First-principles data

TiIn3 (I4/mmm) was studied in PET-OMAD-S (machine-learned potential), where its volume equals 20 Å^3/atom.

Within MACE-MPA-0 (machine-learned potential), fcc lanthanum (Fm-3m) is found to have a shear modulus (VRH average) of 16.61 GPa, a VRH Young's modulus of 40.20 GPa, an elastic stiffness coefficient c11 of 36.63 GPa, an elastic stiffness coefficient c12 of 16.38 GPa, an elastic stiffness coefficient c44 of 23.14 GPa and a Voigt-Reuss-Hill Poisson ratio ν_VRH of 0.210. In the lab, it shows a C11 of 34.5 GPa (fcc, single crystal, 298 K, metastable fcc phase), a C12 of 20.4 GPa (fcc, single crystal, 298 K, metastable fcc phase), a C44 of 18 GPa (fcc) and a Poisson's ratio of 0.28 (fcc, polycrystal, derived from measured elastic moduli). In the lab, La (α, hexagonal, P63/mmc) shows a shear modulus of 15 GPa and a Young's modulus of 38.5 GPa.

The (11-20) surface of TaRuGe (P-6m2) (4.3 Å film) was studied in r²SCAN+rVV10 (remark: doubtful: it includes the strain energy of another functional's geometry), where its surface formation energy equals 2.4 J/m2.

Sc3Te2Se2 (C2/m) was studied in HSE06 hybrid DFT (remark: doubtful: it includes the strain energy of another functional's geometry), where its formation energy from the elements equals -1.7 eV/atom.

KAgReBr3Cl3 (P1) was studied in DFT (PBEsol), where its volume equals 30 Å^3/atom.

TaMo3Se4Te4 (Cm) was studied in rVV10, where its electronic DOS in a window of about ±0.4 eV centered on the Fermi energy equals 0.378 states/eV per atom.

Within DFT (PBEsol), NiCu3Al (11-20) (R3m) (9.1-Å-thick slab) (remark: doubtful) is found to have a spin polarization near the Fermi level of -17.59 %.

The (10-11) facet of geikielite (magnesium metatitanate) (R-3) (12.5-Å-thick slab) was studied in DFT (PBEsol), where its ionization potential (IP) equals 6.2 eV.

Within r2SCAN meta-GGA, In2GaAs2Sb (Pmm2) is found to have a cell parameter a of 4.310 Å, a b lattice parameter of 4.326 Å and a lattice constant c of 18.42 Å.

Li2TlAsS4 (100) (I-42m) (6.6-Å-thick slab) was studied in HSE06 hybrid DFT, where its surface formation energy equals 0.2 J/m2.

Within DFT (PBEsol), ScAu2Si (001) (Cmcm) (10.4-Å-thick slab) is found to have a theoretical band-gap energy of 0.0 eV.

Within DFT (PBEsol), Ti3Pd2 (P4/mmm) is found to have a formation energy from the elements of -0.5 eV/atom.

Within DFT (PBEsol), Zr3Ti3Ge2Si (10-10) (P-62m) (18.2-Å-thick slab) is found to have a theoretical band-gap energy of 0.0 eV.

Within BEEF-vdW, MoRh7 (Fm-3m) is found to have an electronic DOS in a window of about ±0.4 eV centered on the Fermi energy of 1.196 states/eV per atom.

Within r2SCAN meta-GGA, the point defect V_Ge^{0} in orthorhombic Cu2MnGeS4 (32-atom supercell) is found to have an average nearest-neighbor outward relaxation at the defect site of 0.047 Å and a largest displacement of a host atom of 0.121 Å.

Nb substituting for V (next to 4 Mo, 4 Pd and 6 V) in V3Mo2Pd (P4/mmm) (1 in 12) was studied in HSE06 hybrid DFT, where its electronic DOS in a window of about ±0.4 eV centered on the Fermi energy equals 0.638 states/eV per atom.

HgCoC4N4Se4 (P1) was studied in r2SCAN meta-GGA, where its theoretical largest energy gap near the Fermi level equals 1.821 eV and its theoretical energy separation between the highest filled and lowest empty states equals 1.821 eV.

Within DFT (PBEsol), the (010) surface of TiAl2 (Pmmn) (5.6 Å film) is found to have a surface formation energy of 1.7 J/m2.

Cs2SrSn2S4 (C2/m) was studied in PET-OMat-S (machine-learned potential), where its shear modulus (VRH average) equals 6.78 GPa, its VRH Young's modulus equals 18.18 GPa, its Voigt-Reuss-Hill Poisson ratio ν_VRH equals 0.340, its speed of sound (longitudinal, polycrystalline) equals 2.661 km/s, its polycrystalline shear wave velocity equals 1.311 km/s and its Debye temperature (elastic) equals 135.8 K.

Pt4NiCo5 (Cmmm) was studied in r²SCAN+rVV10, where its magnetic moment equals 1.2 μB per atom.

Within r2SCAN meta-GGA, the point defect Li_Mg (site 2 of 3) in ordered Mg0.625Zn0.375O (P2/m) (1/10 substitution) is found to have a cell parameter a of 5.157 Å, a b lattice parameter of 2.997 Å, a lattice constant c of 9.881 Å, an average of the 6 shortest interatomic distances from the doping site of 2.151 Å and a relative change in volume per atom of -0.751 %.

Within DFT (PBEsol), the point defect Mo_Nb^{0} (site 1 of 2) in ordered Ta0.25Nb0.75Mo (Pmmm) (32-atom supercell) is found to have an electronic DOS in a window of about ±0.4 eV centered on the Fermi energy of 0.657 states/eV per atom.

Within HISS, the point defect Fe_Ni in Ni2Mn3O8 (C2/m) (1/8 substitution) (remark: doubtful) is found to have a theoretical largest energy gap near the Fermi level of 2.332 eV.

Zr2GaN (R-3m) was studied in r2SCAN meta-GGA, where its incompressibility equals 152 GPa.